Relaxed structures from a DFT study of N on Si's site at the perfect screw dislocation in SiC (F-43m)

They can include metastable forms and reference structures, such as a clean host or a free molecule. Learned potentials proposed many of the starting structures, and made any amorphous part.

The defect in the dipole's cell (C288NSi287, charge -1), relaxed in r2SCAN:
576
Lattice="16.3671 -15.1168 1.5399 15.8743 15.1168 -1.5401 0 0 12.3218" pbc="T T T"
Si 23.15 7.86 -0.736
C 10.635 7.196 -0.574
C 21.358 7.264 -0.57
Si 10.639 5.312 -0.519
Si 12.418 7.833 -0.469
Si 19.55 10.422 -0.455
C 14.234 4.707 -0.377
C 19.575 4.757 -0.417
Si 16.009 5.356 -0.368
C 15.998 7.243 -0.407
Si 17.777 7.889 -0.432
C 12.415 9.715 -0.448
C 17.769 9.778 -0.397
Si 14.188 10.364 -0.372
Si 14.265 2.821 -0.263
C 14.171 12.248 -0.264
C 17.827 2.225 -0.221
Si 15.931 12.907 -0.226
Si 12.623 0.278 -0.028
Si 17.898 0.34 -0.014
Si 31.34 0.301 0.014
Si 23.264 0.357 0.031
C 15.876 14.792 -0.029
C 10.927 -0.393 0.056
C 21.5 -0.28 0.055
Si 4.422 0.367 0.069
C 19.778 -2.806 0.306
Si 10.88 -2.284 0.302
C 4.373 2.249 0.299
Si 27.685 2.765 0.327
Si 21.559 -2.164 0.374
C 25.92 2.096 0.418
C 9.129 -2.995 0.529
Si 6.146 2.871 0.504
Si 9.094 -4.825 0.607
C 6.141 4.758 0.582
C 23.392 -5.348 0.652
Si 24.049 5.316 0.708
C 24.058 7.212 0.748
C 7.283 -5.369 0.848
Si 7.935 5.348 0.813
C 7.937 7.238 0.765
Si 25.181 -4.745 0.866
C 25.167 -2.851 0.881
Si 9.727 7.851 0.918
Si 22.241 2.848 1.041
C 22.257 4.733 0.955
Si 20.462 7.899 1
C 20.459 9.793 1.04
Si 5.422 -2.139 1.147
C 8.273 -0.463 1.126
C 9.806 2.145 1.079
C 11.55 4.687 1.067
Si 13.33 5.328 1.136
Si 18.682 5.379 1.129
C 13.319 7.214 1.091
C 18.677 7.267 1.094
Si 15.098 7.86 1.131
Si 11.508 10.353 1.073
C 3.65 -2.802 1.202
Si 26.949 -2.263 1.174
C 20.473 2.241 1.235
Si 11.576 2.798 1.183
C 16.906 4.735 1.185
C 15.088 9.745 1.162
Si 16.863 10.395 1.168
C 15.166 2.192 1.317
Si 16.933 2.847 1.298
C 16.836 12.281 1.279
C 26.864 -0.402 1.426
Si 1.748 0.336 1.55
Si 9.95 0.266 1.468
Si 15.236 0.305 1.525
Si 28.64 0.261 1.538
Si 20.561 0.367 1.504
C 13.48 -0.353 1.566
C 5.319 -0.258 1.577
C 18.801 -0.289 1.567
C 15.409 -12.927 1.75
Si 17.172 -12.27 1.773
C 17.098 -2.83 1.774
Si 13.524 -2.239 1.754
Si 18.872 -2.168 1.79
C 28.592 2.147 1.814
Si 3.472 2.876 1.841
C 17.152 -10.382 1.88
Si 13.568 -9.802 1.921
Si 18.926 -9.733 1.941
Si 15.344 -7.26 1.922
C 15.339 -5.371 1.886
Si 17.117 -4.716 1.883
C 11.758 -2.893 1.858
C 11.787 -10.454 1.988
C 13.564 -7.912 1.959
C 18.922 -7.846 1.967
C 20.7 -5.318 2.01
Si 11.763 -4.781 1.963
C 22.464 -2.808 2.011
Si 8.182 -2.253 2.014
Si 9.977 -7.303 2.127
Si 20.704 -7.204 2.061
C 9.983 -5.418 2.126
Si 22.487 -4.693 2.131
C 24.034 -0.153 2.131
Si 6.998 0.445 2.107
C 7.053 2.31 2.097
Si 24.92 2.714 2.115
C 24.935 4.636 2.175
Si 24.206 -2.121 2.299
Si 23.153 7.864 2.341
C 26.091 -5.381 2.441
Si 6.377 -4.702 2.449
C 8.856 4.703 2.427
C 6.386 -2.798 2.542
Si 8.859 2.81 2.495
Si 21.361 5.371 2.524
C 10.631 7.218 2.501
C 21.361 7.262 2.504
C 23.074 2.092 2.587
Si 10.641 5.326 2.559
Si 12.416 7.844 2.609
Si 17.776 7.886 2.648
C 12.407 9.728 2.629
Si 19.548 10.415 2.623
C 27.863 -2.888 2.711
C 14.231 4.702 2.704
C 19.578 4.754 2.662
Si 16.008 5.352 2.713
C 15.998 7.239 2.673
C 17.768 9.773 2.683
Si 14.184 10.37 2.707
Si 2.727 -2.179 2.807
Si 29.626 -2.24 2.829
N 22.957 0.559 2.837
C 12.483 2.16 2.788
Si 14.258 2.814 2.819
Si 19.596 2.868 2.781
C 14.161 12.254 2.813
C 17.831 2.223 2.861
Si 15.925 12.909 2.853
C 29.579 -0.358 3.028
C 21.584 -0.148 3.046
Si 25.858 0.266 3.006
C 10.735 -0.378 3.14
C 2.63 -0.295 3.056
C 16.142 -0.322 3.091
Si 12.54 0.278 3.054
Si 17.897 0.338 3.061
Si 31.33 0.301 3.08
Si 4.365 0.358 3.141
C 15.863 14.794 3.051
C 18.074 -12.893 3.291
Si 14.489 -12.311 3.325
C 14.426 -2.869 3.309
Si 16.193 -2.208 3.279
C 14.471 -10.419 3.435
Si 16.249 -9.765 3.429
C 18.026 -5.326 3.45
Si 14.439 -4.756 3.418
C 19.805 -2.759 3.39
Si 10.837 -2.256 3.382
C 4.371 2.25 3.379
Si 27.657 2.766 3.417
C 19.826 -10.356 3.488
C 16.245 -7.874 3.462
Si 12.66 -7.301 3.517
Si 18.027 -7.22 3.491
C 12.663 -5.411 3.487
Si 19.813 -4.67 3.508
Si 21.605 -2.094 3.458
C 25.874 2.128 3.535
Si 10.867 -9.847 3.575
Si 21.606 -9.719 3.627
C 10.874 -7.952 3.621
C 21.607 -7.836 3.634
C 9.047 -2.825 3.604
Si 6.135 2.927 3.594
C 23.395 -5.338 3.729
Si 9.064 -4.753 3.683
C 6.137 4.788 3.669
Si 23.399 -7.225 3.788
Si 24.048 5.314 3.791
C 7.938 7.246 3.844
C 24.058 7.213 3.823
C 7.279 -5.355 3.927
Si 25.179 -4.707 3.922
C 25.167 -2.821 3.928
Si 7.939 5.358 3.893
C 22.26 4.729 4.024
Si 9.724 7.868 3.996
C 11.544 4.678 4.144
Si 20.459 7.896 4.077
C 20.453 9.784 4.12
Si 5.424 -2.161 4.224
Si 26.948 -2.23 4.237
C 9.787 2.118 4.18
Si 22.254 2.837 4.156
Si 13.327 5.325 4.214
Si 18.684 5.377 4.209
C 13.318 7.213 4.166
C 18.676 7.264 4.173
Si 15.098 7.86 4.209
C 15.089 9.747 4.238
Si 11.502 10.367 4.152
Si 16.865 10.396 4.246
C 3.65 -2.813 4.28
C 20.48 2.25 4.339
Si 11.567 2.784 4.269
C 16.908 4.733 4.265
C 15.168 2.191 4.395
Si 16.935 2.846 4.378
C 16.84 12.284 4.354
C 26.926 -0.366 4.474
C 13.479 -0.356 4.613
C 5.261 -0.293 4.633
C 18.807 -0.283 4.625
Si 1.744 0.336 4.638
Si 15.233 0.304 4.584
Si 28.663 0.273 4.594
Si 6.982 0.417 4.624
Si 20.58 0.376 4.579
Si 9.906 0.241 4.726
C 15.403 -12.928 4.827
Si 13.52 -2.243 4.821
Si 17.169 -12.272 4.851
C 11.753 -2.899 4.914
C 17.099 -2.828 4.855
Si 18.873 -2.163 4.872
C 28.597 2.157 4.889
Si 3.47 2.874 4.924
C 17.151 -10.383 4.959
Si 13.561 -9.804 5.001
Si 18.927 -9.734 5.02
C 13.561 -7.912 5.041
C 18.924 -7.846 5.046
Si 15.342 -7.26 5.003
C 15.339 -5.371 4.968
Si 11.761 -4.785 5.03
Si 17.118 -4.716 4.965
C 11.779 -10.453 5.072
Si 20.707 -7.204 5.14
C 20.706 -5.316 5.091
C 22.497 -2.796 5.102
Si 9.976 -7.304 5.19
C 9.981 -5.419 5.174
Si 22.496 -4.682 5.21
C 7.043 2.241 5.155
Si 24.934 2.772 5.21
Si 8.177 -2.304 5.27
C 24.96 4.682 5.262
Si 23.153 7.861 5.421
C 26.081 -5.354 5.522
Si 6.367 -4.716 5.536
Si 24.291 -2.194 5.452
C 8.847 4.695 5.503
C 6.369 -2.826 5.643
C 8.267 -0.473 5.61
C 24.42 -0.426 5.584
Si 8.839 2.801 5.572
Si 10.638 5.317 5.633
Si 21.361 5.384 5.597
C 10.633 7.205 5.57
C 21.36 7.267 5.58
C 23.141 2.261 5.678
C 19.579 4.758 5.745
Si 12.416 7.841 5.683
Si 17.779 7.888 5.728
C 12.411 9.725 5.7
Si 19.551 10.42 5.703
C 27.851 -2.871 5.793
C 14.236 4.707 5.783
Si 16.011 5.355 5.794
C 15.999 7.243 5.753
C 17.769 9.777 5.763
Si 14.186 10.37 5.782
Si 2.732 -2.173 5.884
Si 29.617 -2.232 5.91
C 12.502 2.164 5.868
C 17.83 2.224 5.945
Si 14.268 2.821 5.898
Si 19.596 2.873 5.868
C 14.168 12.254 5.886
Si 15.93 12.91 5.928
C 29.563 -0.35 6.115
C 2.66 -0.289 6.138
Si 26.003 0.246 6.088
Si 12.625 0.278 6.131
Si 17.889 0.339 6.133
C 15.874 14.795 6.119
C 10.929 -0.394 6.216
C 16.127 -0.321 6.166
C 21.374 -0.292 6.161
Si 31.321 0.303 6.163
Si 4.421 0.367 6.228
Si 23.076 0.453 6.282
C 18.071 -12.893 6.371
Si 14.489 -12.306 6.402
C 14.416 -2.862 6.387
Si 16.186 -2.207 6.357
C 14.473 -10.416 6.513
Si 16.248 -9.765 6.508
C 16.243 -7.877 6.542
C 18.017 -5.341 6.53
Si 14.436 -4.751 6.498
C 19.775 -2.808 6.475
Si 10.881 -2.284 6.462
Si 21.554 -2.146 6.527
C 4.372 2.247 6.458
Si 27.675 2.78 6.495
C 19.825 -10.356 6.569
Si 12.661 -7.288 6.598
Si 18.023 -7.227 6.57
C 12.658 -5.398 6.568
Si 19.798 -4.692 6.589
C 25.906 2.132 6.606
Si 10.875 -9.818 6.658
Si 21.604 -9.715 6.717
C 10.877 -7.92 6.703
C 21.606 -7.834 6.718
C 9.13 -2.994 6.688
Si 6.145 2.869 6.664
C 6.14 4.755 6.742
C 23.399 -5.34 6.816
Si 9.095 -4.824 6.766
Si 23.399 -7.227 6.871
Si 24.06 5.343 6.872
C 7.939 7.229 6.924
C 24.064 7.233 6.91
C 7.285 -5.368 7.006
Si 25.188 -4.731 7.046
Si 7.934 5.343 6.972
C 25.183 -2.849 7.111
C 22.255 4.797 7.118
Si 9.735 7.828 7.074
C 9.806 2.144 7.238
Si 22.263 2.937 7.221
C 11.549 4.688 7.222
C 13.318 7.216 7.246
Si 20.464 7.9 7.159
C 20.461 9.793 7.199
Si 11.516 10.342 7.232
Si 26.955 -2.247 7.347
Si 5.422 -2.14 7.306
C 8.274 -0.463 7.286
Si 11.576 2.798 7.34
C 16.91 4.735 7.347
Si 13.329 5.329 7.293
Si 18.687 5.381 7.291
C 18.679 7.269 7.255
Si 15.097 7.862 7.289
C 15.087 9.748 7.318
Si 16.862 10.396 7.326
C 3.651 -2.803 7.361
C 20.499 2.252 7.417
C 16.835 12.283 7.436
C 15.17 2.193 7.48
Si 16.938 2.847 7.464
C 26.906 -0.37 7.625
Si 9.952 0.266 7.628
C 13.485 -0.351 7.728
C 5.319 -0.259 7.736
C 18.759 -0.292 7.722
Si 1.747 0.337 7.704
Si 15.242 0.307 7.686
Si 28.668 0.276 7.703
Si 20.501 0.356 7.657
C 15.402 -12.926 7.905
Si 17.168 -12.271 7.93
C 17.087 -2.834 7.934
Si 13.526 -2.237 7.914
C 17.15 -10.382 8.039
C 15.337 -5.372 8.046
Si 17.113 -4.72 8.044
C 11.759 -2.89 8.018
Si 18.857 -2.176 7.951
C 28.608 2.162 7.972
Si 3.471 2.874 8
C 11.792 -10.44 8.15
Si 13.57 -9.797 8.08
Si 18.926 -9.734 8.101
C 13.566 -7.907 8.119
C 18.923 -7.847 8.127
Si 15.344 -7.259 8.082
Si 11.766 -4.775 8.123
Si 20.707 -7.204 8.222
C 20.706 -5.316 8.173
C 22.507 -2.784 8.199
Si 8.184 -2.253 8.174
Si 9.983 -7.29 8.289
C 9.987 -5.409 8.287
Si 22.5 -4.686 8.294
Si 6.998 0.443 8.267
C 7.052 2.307 8.258
Si 24.985 2.814 8.284
C 24.981 4.705 8.341
Si 23.156 7.876 8.505
C 26.109 -5.421 8.602
Si 6.378 -4.7 8.609
C 8.856 4.697 8.588
C 6.387 -2.797 8.701
Si 24.315 -2.242 8.675
Si 23.085 0.491 8.69
C 23.187 2.355 8.737
Si 8.858 2.805 8.655
Si 10.643 5.316 8.719
Si 21.364 5.394 8.696
C 10.635 7.2 8.664
C 21.362 7.278 8.673
C 19.583 4.762 8.828
C 15.996 7.241 8.832
Si 12.418 7.836 8.769
Si 17.776 7.888 8.809
C 12.413 9.718 8.79
C 17.767 9.775 8.843
Si 19.548 10.415 8.785
C 27.886 -2.895 8.871
C 12.482 2.161 8.948
Si 19.609 2.875 8.949
C 14.23 4.703 8.863
Si 16.007 5.354 8.873
Si 14.187 10.367 8.867
Si 2.727 -2.179 8.966
Si 29.643 -2.237 8.987
C 17.841 2.226 9.029
Si 14.258 2.815 8.979
C 14.168 12.253 8.976
Si 15.93 12.91 9.015
C 29.615 -0.353 9.186
C 2.629 -0.295 9.213
C 21.432 -0.253 9.238
Si 12.543 0.279 9.215
Si 17.899 0.339 9.236
Si 31.353 0.305 9.236
C 15.873 14.795 9.214
C 10.738 -0.376 9.301
C 16.145 -0.32 9.261
Si 26.089 0.266 9.265
Si 4.364 0.357 9.3
C 18.073 -12.893 9.448
Si 16.191 -2.207 9.441
Si 14.5 -12.303 9.483
C 14.425 -2.865 9.47
Si 10.839 -2.253 9.543
C 4.37 2.248 9.539
C 14.477 -10.413 9.595
C 19.825 -10.359 9.648
Si 16.252 -9.763 9.589
C 16.244 -7.875 9.623
C 12.668 -5.401 9.648
C 18.016 -5.338 9.61
Si 14.442 -4.751 9.579
C 19.774 -2.799 9.551
Si 21.551 -2.133 9.607
C 24.404 -0.458 9.581
Si 27.703 2.791 9.578
Si 10.894 -9.808 9.737
Si 12.67 -7.286 9.678
Si 18.023 -7.226 9.651
Si 19.798 -4.689 9.668
C 25.939 2.143 9.689
Si 21.604 -9.726 9.787
C 10.891 -7.924 9.784
C 21.604 -7.846 9.794
Si 9.067 -4.746 9.845
C 9.049 -2.821 9.765
Si 6.134 2.923 9.755
C 6.135 4.783 9.83
Si 23.397 -7.245 9.948
C 23.403 -5.363 9.894
Si 24.058 5.336 9.952
C 7.939 7.231 10.008
C 24.062 7.227 9.988
C 7.28 -5.347 10.089
Si 25.218 -4.822 10.112
Si 7.938 5.347 10.055
C 25.257 -2.997 10.158
C 22.262 4.758 10.21
Si 9.734 7.829 10.171
Si 20.458 7.899 10.245
C 9.786 2.117 10.342
Si 22.292 2.869 10.31
C 11.543 4.675 10.309
C 13.318 7.21 10.33
C 18.674 7.267 10.335
C 20.452 9.787 10.285
Si 11.514 10.336 10.324
C 3.649 -2.813 10.44
Si 27.004 -2.286 10.419
Si 5.423 -2.161 10.385
Si 11.566 2.782 10.431
C 16.906 4.736 10.425
Si 13.327 5.323 10.376
Si 18.682 5.381 10.37
Si 15.097 7.859 10.371
C 15.089 9.746 10.401
Si 16.864 10.397 10.408
C 20.513 2.255 10.499
Si 16.933 2.848 10.539
C 16.84 12.284 10.518
C 15.166 2.193 10.556
C 27.06 -0.401 10.675
C 13.481 -0.354 10.777
C 5.26 -0.293 10.794
C 18.82 -0.284 10.82
Si 1.75 0.337 10.8
Si 15.235 0.306 10.751
Si 28.748 0.272 10.776
Si 6.981 0.416 10.785
Si 20.595 0.377 10.755
Si 9.905 0.241 10.887
C 15.414 -12.924 10.985
Si 17.175 -12.269 11.01
C 17.094 -2.828 11.017
Si 13.521 -2.24 10.984
Si 18.867 -2.171 11.034
C 17.153 -10.382 11.12
C 15.339 -5.368 11.129
Si 17.116 -4.717 11.126
C 11.755 -2.896 11.076
C 28.628 2.157 11.05
Si 3.471 2.874 11.085
C 11.801 -10.434 11.233
Si 13.577 -9.792 11.163
Si 18.927 -9.736 11.181
C 13.569 -7.903 11.202
C 18.922 -7.85 11.207
Si 15.347 -7.256 11.164
C 20.698 -5.329 11.249
Si 11.764 -4.78 11.192
C 24.421 -0.494 11.231
Si 20.704 -7.214 11.3
C 9.983 -5.411 11.337
C 22.487 -2.822 11.255
C 7.042 2.24 11.317
Si 9.982 -7.293 11.351
Si 22.487 -4.709 11.364
Si 8.176 -2.304 11.432
Si 24.976 2.786 11.355
C 24.969 4.683 11.418
Si 24.31 -2.317 11.566
C 26.102 -5.416 11.708
Si 6.367 -4.714 11.7
Si 8.838 2.8 11.735
C 8.847 4.693 11.668
C 6.368 -2.824 11.805
C 8.266 -0.473 11.772
C 23.198 2.199 11.821
Si 21.357 5.379 11.767
C 27.875 -2.905 11.972
Si 2.732 -2.173 12.047
C 12.5 2.164 12.03
Si 19.593 2.873 12.017
Si 29.635 -2.244 12.081
Si 26.044 0.215 12.17
C 29.596 -0.36 12.297
C 2.661 -0.288 12.302
C 16.132 -0.319 12.336
C 18.073 -12.892 12.533
Si 16.188 -2.205 12.521
Si 14.51 -12.301 12.565
C 14.418 -2.861 12.551
C 14.481 -10.413 12.677
C 19.825 -10.357 12.731
Si 16.254 -9.763 12.671
C 16.246 -7.875 12.704
Si 18.024 -7.227 12.731
C 12.659 -5.397 12.73
C 18.017 -5.34 12.69
Si 14.438 -4.75 12.66
Si 19.797 -4.694 12.747
Si 10.885 -9.814 12.817
Si 12.664 -7.286 12.759
Si 21.603 -9.718 12.878
C 10.88 -7.92 12.863
C 21.603 -7.837 12.879
Si 23.397 -7.235 13.031
